Calculations on one Kr atom in HfSiO4 glass (at the migration bottleneck of one glass model, inside a ring with 4 Hf, 2 Si and 6 O members, centred 2.04 Å from the nearest atom before gas insertion, tightest contact 2.67 Å from guest Kr to host O) with r2SCAN on r2SCAN+rVV10 geometries (remark: not checked against measurements; a learned potential made the glass; the top is approximate, as no saddle converged) yield a permeation barrier (highest point on the lowest-barrier path through the glass, relative to the free gas) of 2.36 eV and a diffusion energy barrier ΔE_diff (top of the easiest pathway through the glass, with the lowest-energy site as zero) of 2.49 eV. Calculations on gaseous ZnMe2(PH3) (name: dimethyl(phosphine)zinc) with B2GP-PLYP-D3(BJ)//ωB97X-D3(BJ) (remark: not checked against measurements) yield a vertical ionization potential of 8.91 eV and an adiabatic ionisation energy of 7.90 eV. With optB88-vdW//rev-vdW-DF2, we obtain for the reaction CH3C* → CH3* + C* on Si-terminated MnP-type RhSi(011) (axes b < a < c) (remark: not checked against measurements) a reaction energy with each species adsorbed separately of 0.13 eV. With LDA, we obtain for anatase-type TiO2 with Ge occupying 6 of the Ti sites in 8 formula units (single SQS, relaxed to zero stress, space group C2/m, ideal anatase axes with a ≤ b, single domain at 0 K and constant strain) (remark: the same calculation in r2SCAN+rVV10 missed its lab check) a ⟨ε_s⟩ of 14.0, a static dielectric constant along a of 15.0, a static permittivity in the b direction of 16.1 and a zero-frequency relative permittivity for E ∥ c of 11.0. With PBEsol, we obtain for orthorhombic Hf0.5Zr0.5O2 (space group Pbca, antipolar) (ε_xx = ε_yy = +1% referred to the polar phase's (111) plane, this phase's own lowest-energy orientation, one SQS realization, Hf16Zr16O64) (remark: not checked against measurements) a minimum pseudocubic lattice parameter of 5.038 Å, a middle pseudocubic lattice parameter of 5.076 Å and a longest pseudocubic lattice constant of 5.257 Å. Calculations on the electron-induced dipolar dissociation of gaseous TaCl4I into Cl⁻ and TaCl3I⁺ with CCSD(T)//ωB97X-D3(BJ) (remark: not checked against measurements) yield a minimum energy thermochemically required for the reaction at 0 K of 6.99 eV. With r2SCAN+rVV10, we obtain for ZnEt2 adsorbed on bare Cu2O(111) (associative (non-dissociative) adsorption at 0.81 nm⁻²) (remark: not checked against measurements; at best metastable, as a reacted form is lower in r2SCAN+rVV10) an adsorption energy E_ads (negative = exothermic) of -1.98 eV. Calculations on the H interstitial in GaN (charge -1, C3v symmetry, local vibrational mode: the highest of 2, 2-fold degenerate) with r2SCAN yield a harmonic frequency shift on replacing the defect's hydrogen with deuterium of -402.5 cm-1 and a harmonic H/D frequency ratio with the defect's H replaced by D of 1.380. Calculations on Cu adatom (single) on Cu(111), top layer Cu_3Mo in composition with transition-state theory on RPBE with PBEsol's prefactor (remark: not checked against measurements; the added element's arrangement is assumed) yield an adatom hop rate per path along the easy diffusion direction at 25 °C of 1.5e+10 s⁻¹ and an adatom hop rate per path along the easy diffusion direction at 100 °C of 4.2e+10 s⁻¹. With binary-encounter-Bethe (BEB) theory on Hartree-Fock orbitals with an ωB97M-V threshold, we obtain for gaseous MoSCl4 (name: tetrachlorosulfidomolybdenum) (remark: not checked against measurements; Hartree-Fock's electronic state may differ from DFT's) a total electron ionization cross section at 100 eV of 18.6 Å², a total electron ionization cross section at 200 eV of 14.5 Å², a total electron ionization cross section at 500 eV of 8.39 Å² and a total electron ionization cross section at 1000 eV of 5.05 Å². With r2SCAN+rVV10, we obtain for SiMe2(NMe2)2 adsorbed on bare rutile TiO2(110) (associative (non-dissociative) adsorption at 0.87 nm⁻²) a shortest bond from adsorbate N to surface Ti of 2.54 Å, a largest Si-N bond length change upon adsorption of 0.089 Å, a largest C-N bond length change upon adsorption of 0.042 Å and a largest Si-C bond length change upon adsorption of -0.017 Å. With rev-vdW-DF2, we obtain for the reaction RhCp(CO)2* + O* → RhCp(CO)* + CO2* on Rh(111) (remark: a lower path, on which other bonds change too, may exist) a r(Rh···C) of the scissile bond in the transition structure of 2.22 Å, a forming C-O bond distance at the TS of 1.80 Å, a transition-state imaginary-mode wavenumber with immobile slab atoms, sign dropped of 389 cm-1, a net atomic Bader charges summed over the adsorbate in the transition state of -0.64 e and a zero-point energy correction to the forward activation energy of -0.03 eV. With RPBE//rev-vdW-DF2, we obtain for MoI4* + Si* → MoI3* + SiI* on Si-terminated Mo3Si(110) (remark: this method puts whole depositions too far uphill) a reaction energy with each species adsorbed separately of -0.67 eV. With r2SCAN, we obtain for an In atom (bonded to 5 O; 3.80 Å from the defect) at interstitial H (charge +1; as a hydroxyl; nearest metals Ga at 2.4 Å, Zn at 2.5 Å, Ga at 3.1 Å, In at 3.2 Å and Zn at 3.7 Å) in amorphous In-Ga-Zn-O (In:Ga:Zn = 3:2:1) (remark: such values missed their lab check, which had only other elements; a learned potential made the glass) a ¹¹⁵In C_Q of 232 MHz and a quadrupolar asymmetry of 0.14. Calculations on a C atom (bonded to 3 H and Si; C-Si 1.88 Å; one of 2 alike) of intact adsorbed trimethyl(pyrrolidino)silane on a-Al2O3 (7.2 OH/nm²) (adsorbed at an areal density of 0.90/nm²) with r2SCAN ΔSCF on r2SCAN+rVV10 geometries (remark: not checked against measurements; one small patch, and a learned potential made the glass; the surface is metastable, as it has a lower form; a bond of the surface opens) yield a core-level C 1s binding-energy shift (relative to C bonded to 3 H and Si in gaseous SiMe3(NC4H8)) of 0.52 eV, an initial-state part of the C 1s shift (relative to C bonded to 3 H and Si in gaseous SiMe3(NC4H8)) of 1.26 eV and a final-state (screening) part of the C 1s shift (relative to C bonded to 3 H and Si in gaseous SiMe3(NC4H8)) of -0.74 eV. Calculations on a Se vacancy with added H near the interface of amorphous HfO2 on monolayer WSe2 (1.6 Å into the monolayer WSe2 from interface 1) with HISS (remark: one site in one model; the passivant doesn't stay bonded at the defect; its depth differs with its charge; not checked against measurements) yield a binding energy (positive if bound) relative to a free H atom (Fermi level at the VBM of monolayer WSe2) of 3.29 eV.